Computed values

r²SCAN gives Mo6WNb2(1 1 0) [No. 12] (8.4 Å film) a computed band gap of 0.00 eV.

r²SCAN gives CuPdAsO [No. 129] a lattice parameter a of 3.918 angstrom, a lattice parameter c of 8.604 angstrom, a mass per unit volume of 6.561 g/cm3, an average distance from each atom to its closest neighbor of 2.226 angstrom and a closest atom–atom distance of 1.982 angstrom.

r²SCAN predicts that AlCdCu2Te4 [No. 42] has an atomic volume of 28.6 Å³ per atom.

r²SCAN predicts that Co7InMn4Si4 [No. 227] (far pair) has a shortest In–In distance of 4.974 angstrom.

HSE06 gives Al6NiRh2Co3 [No. 71] a ΔHf of -0.75 eV atom⁻¹.

r²SCAN gives a neutral Pt interstitial (Pt_i) in Ga3Pt4Sr2As [No. 21] (30-atom cell) a displacement d_max of the most displaced host atom of 0.478 angstrom.

HSE06 gives Cr incorporated on the Mo sublattice (Cr_Mo) in A15 SnMo3 [No. 223] (1 in 24) an average DOS within approximately ±0.4 eV of the Fermi level of 0.467 states/eV per atom.

HSE06 predicts that a neutral S antisite on the Se site (S_Se) in ordered Rb2S0.5Se0.5 [No. 123] (48-atom cell) has a mean outward relaxation of the nearest neighbours around the defect of -0.067 angstrom and a displacement d_max of the most displaced host atom of 0.067 angstrom.

HSE12s gives CuKSe(11-20) [No. 194] (8.2 Å film) a computed band gap of 2.53 eV.

PBEsol gives Cd incorporated on the Cu sublattice (Cd_Cu) in CuNi3CaB [No. 191] (1 in 6) an average DOS within approximately ±0.4 eV of the Fermi level of 0.382 states/eV per atom.

rVV10 predicts that TaW3S7Te [P1] (remark: doubtful: it relaxed to a cell whose proportions differ from the given one's by over 8%) has an average DOS within approximately ±0.4 eV of the Fermi level of 0.309 states/eV per atom.

PBEsol predicts that Lu substituting for Ti in Ti2Rh [I4/mmm] (1 in 18) has an average DOS within approximately ±0.4 eV of the Fermi level of 0.722 states/eV per atom.

rev-vdW-DF2 predicts that AlAgTlF5 [No. 44] (remark: doubtful: the cell and its end members may not have kept one structure) has an energy relative to the composition-weighted average of Tl2AlF5 and Ag2AlF5 in their I4mm forms of 16.09 meV per atom.

HSE06 gives Hg2ZnTe3 [No. 36] a computed band gap of 0.65 eV.

PBEsol gives a neutral vacancy on the Pd sublattice (V_Pd) (11-fold site) in AgPd7Se2 [No. 139] (30-atom cell) an average DOS within approximately ±0.4 eV of the Fermi level of 0.651 states/eV per atom.

WC gives C15 Co2Zr an average DOS within approximately ±0.4 eV of the Fermi level of 1.287 states/eV per atom.

r²SCAN predicts that the (11-20) surface of Ru2Ir2CuAl3 [R-3m] (10.5 Å film) has a surface energy of 2.44 J/m2.

r²SCAN gives Hf incorporated on the La sublattice (Hf_La) in ZnPdLa [No. 157] (1 in 9) a substitution energy E_sub of 0.98 eV.

MS1 gives a thin film exposing the (010) face of Zr2O (about 8 Å thick, with Sn for the outermost Zr) an average DOS within approximately ±0.2 eV of the Fermi level of 0.450 states/eV per atom.

SevenNet-0+D3(BJ) (machine-learned potential) gives S incorporated on the Te sublattice (S_Te) (site 3 of 4) in ordered ZnSe0.5Te0.5 [No. 156] (1 in 12) a substitution energy E_sub of -0.82 eV.

r²SCAN gives Hf incorporated on the vanadium sublattice (Hf_V) in hexagonal VB2 (1 in 8) an average DOS within approximately ±0.4 eV of the Fermi level of 0.380 states/eV per atom.

HSE06 predicts that Fe substituting for Pd in PdTe2 [P-3m1] (1 in 9) (remark: doubtful: it includes the strain energy of another functional's geometry) has a substitution energy E_sub of 1.59 eV.

rev-vdW-DF2 predicts that a neutral Cu interstitial (Cu_i) in ordered PtSSe0.5Te0.5 [No. 8] (36-atom cell, from the pure elements) (remark: doubtful: it includes the strain energy of another functional's geometry) has a defect formation enthalpy ΔHf of 1.33 eV.

r²SCAN predicts that Ba2SrAg [R3m] has an average DOS within approximately ±0.4 eV of the Fermi level of 1.177 states/eV per atom.